Simulation summary

Task: estimate the DFT-r2SCAN result for the B_Si–Hf_Si center in beta-Si3N4 (space group P6_3/m) (charge -1, C1 but nearly Cs symmetry, local vibrational mode: the 3rd highest of 3, in a phonon gap) (remark: may lie within the host's longitudinal optical band).
Answer: squared amplitude of the normalised mass-weighted eigenvector on one N atom at a distance of 1.78 Å from the defect B 0.23, mode kinetic energy fraction on the defect B 0.18, modal KE fraction (nearby Si, maximum of 3 values) 0.10, squared amplitude of the normalised mass-weighted eigenvector on a nearby Si atom (2nd largest value among 3 such atoms) 0.09, mode kinetic energy fraction on the 3rd-largest contributor of 3 nearby Si atoms 0.08 and squared amplitude of the normalised mass-weighted eigenvector on one N atom at a distance of 1.51 Å from the defect B 0.05

Q: What does DFT-r2SCAN give for N on C's site next to interstitial O in 4H-SiC (space group P63mc) (4H polytype, charge -1, Cs symmetry, local vibrational mode: the 2nd highest of 2 found about its light atoms, mostly of atoms other than the defect's O and N, in a phonon gap) (remark: further local modes may be missing)?
A: The normalized kinetic energy distribution (KED) weight of the C atom contributing 4th most to the mode out of 4 nearby is 0.04, the squared amplitude of the normalized mass-weighted eigenvector on a Si atom 1.78 Å from the defect N is 0.02 and the mode kinetic energy fraction on the defect O is 0.02.

Task: estimate the DFT-r2SCAN result for the B_Si–V_O center in α-quartz SiO2 (space group P3_221) (charge +1, C1 symmetry, local vibrational mode: the 3rd highest of 4, in a phonon gap).
Answer: mode kinetic energy fraction on O at 1.37 Å from the defect B atom (higher value of 2 such neighbors) 0.27, modal KE fraction (nearby Si, maximum of 3 values) 0.26, mode kinetic energy fraction on the defect B 0.16, squared amplitude of the normalised mass-weighted eigenvector on a nearby Si atom (2nd largest value among 3 such atoms) 0.10, squared amplitude of the normalised mass-weighted eigenvector on one O atom at a distance of 1.36 Å from the defect B 0.07 and proportion of the vibrational mode's kinetic energy carried by an O neighbour 1.37 Å away from the B of the defect (lesser share of 2 such neighbours) 0.06

Q: What does DFT-r2SCAN give for the H_i–N_i center in wurtzite GaN (charge 0, C1 symmetry, local vibrational mode: the 4th highest of 8, mainly a stretch of N-N)?
A: The mode kinetic energy fraction on the defect N is 0.49, the squared amplitude of the normalised mass-weighted eigenvector on one N atom at a distance of 1.02 Å from the defect H is 0.49 and the vibration angle of the defect's N atom with respect to the c-axis is 49 °.

Q: What does DFT-r2SCAN give for the Ag_Zn–H_i center in zincite (ZnO) (charge 0, Cs symmetry, local vibrational mode: the highest of 4, mainly a stretch of O-H)?
A: The mode kinetic energy fraction on the defect H is 0.94, the squared amplitude of the normalised mass-weighted eigenvector on one O atom at a distance of 0.98 Å from the defect H is 0.06 and the vibration angle of the defect's H atom with respect to the c-axis is 73 °.

Q: What does DFT-r2SCAN give for the Si_Hf–Sn_Hf center in monoclinic HfO2 (charge 0, C1 symmetry, local vibrational mode: the 3rd highest of 3) (remark: may lie within the host's longitudinal optical band)?
A: The mode kinetic energy fraction on the defect Si is 0.28, the squared amplitude of the normalised mass-weighted eigenvector on one O atom at a distance of 1.67 Å from the defect Si is 0.27, the mode kinetic energy fraction on O at 1.68 Å from the defect Si atom (higher value of 2 such neighbors) is 0.18, the proportion of the vibrational mode's kinetic energy carried by an O neighbour 1.68 Å away from the Si of the defect (lesser share of 2 such neighbours) is 0.06 and the squared amplitude of the normalised mass-weighted eigenvector on one O atom at a distance of 1.65 Å from the defect Si is 0.05.

Task: estimate the DFT-r2SCAN result for N on Si's site next to interstitial N in diamond cubic Si (space group Fd-3m) (charge 0, C2 symmetry, local vibrational mode: the 4th highest of 4, shared by the defect's N and N).
Answer: fraction of the mode's kinetic energy on one of the two N atoms of the defect 0.41, fraction of the mode's kinetic energy on the other of the two defect N atoms 0.36, squared amplitude of the normalized mass-weighted eigenvector on a Si atom 1.77 Å from the defect N 0.11, mode KE fraction on one Si at 1.82 Å from defect N (higher of 2 values) 0.04, fraction of the mode's kinetic energy on a Si atom 1.82 Å from the defect's N atom (smaller fraction of 2 such atoms) 0.03 and mode KE fraction on one Si at 1.79 Å from defect N (higher of 2 values) 0.02

Task: estimate the DFT-r2SCAN result for C on O's site next to Ge on Al's site in α-Al2O3 (space group R-3c) (charge -1, C1 symmetry, local vibrational mode: the 2nd highest of 2).
Answer: mode kinetic energy fraction on the defect C 0.77, squared amplitude of the normalised mass-weighted eigenvector on one Al atom at a distance of 1.86 Å from the defect C 0.05, squared amplitude of the normalised mass-weighted eigenvector on one Al atom at a distance of 1.92 Å from the defect C 0.04 and vibration angle of the defect's C atom with respect to the c-axis 82 °

Task: estimate the DFT-r2SCAN result for interstitial F next to interstitial H in zinc-blende SiGe (space group F-43m) (an ordered alloy, charge 0, C3v symmetry, local vibrational mode: the 3rd highest of 5, a bend or wag of H across its bonds to Ge and Si, 2-fold degenerate).
Answer: mode kinetic energy fraction on the defect H 0.79, modal KE fraction (nearby Si, maximum of 3 values) 0.06, squared amplitude of the normalised mass-weighted eigenvector on a nearby Si atom (2nd largest value among 3 such atoms) 0.06 and mode kinetic energy fraction on the 3rd-largest contributor of 3 nearby Si atoms 0.05

Q: What does DFT-r2SCAN give for interstitial O next to interstitial O in InGaZnO4 (space group P2/m) (Ga and Zn ordered in rows, charge -2, C1 symmetry, local vibrational mode: the highest of 2, mainly a stretch of O-O) (remark: the structure may be metastable in r2SCAN; may depend on the cell's size and k-points)?
A: The fractional contribution to the mode's kinetic energy from the defect's oxygen atom nearest to oxygen is 0.51 and the squared amplitude of the normalized mass-weighted eigenvector on one O atom at a distance of 1.50 Å from the defect O is 0.48.

Q: What does DFT-r2SCAN give for interstitial N in HfZrO4 (space group Pc) (polar orthorhombic phase, Hf and Zr in alternate (001) planes, charge +3, C1 symmetry, local vibrational mode: the highest of 2)?
A: The mode kinetic energy fraction on the defect N is 0.76, the mode kinetic energy fraction on O at 1.42 Å from the defect N atom (higher value of 2 such neighbors) is 0.09, the proportion of the vibrational mode's kinetic energy carried by an O neighbour 1.42 Å away from the N of the defect (lesser share of 2 such neighbours) is 0.08 and the squared amplitude of the normalised mass-weighted eigenvector on one O atom at a distance of 1.43 Å from the defect N is 0.06.

Q: What does DFT-r2SCAN give for O on Se's site next to a vacancy of W in 2H-WSe2 (space group P63/mmc) (2H polytype, at the measured lattice, charge 0, Cs symmetry, local vibrational mode: the 2nd highest of 4, an asymmetric W-O-W stretch) (remark: the ground state's spin is unsure)?
A: The mode kinetic energy fraction on the defect O is 0.94 and the vibration angle of the defect's O atom with respect to the c-axis is 90 °.

Q: What does DFT-r2SCAN give for the P_Si–H_i center in sinoite (Si2N2O) (charge 0, C1 symmetry, local vibrational mode: the highest of 4, mainly a stretch of P-H)?
A: The mode kinetic energy fraction on the defect H is 0.97 and the mode kinetic energy fraction on the defect P is 0.03.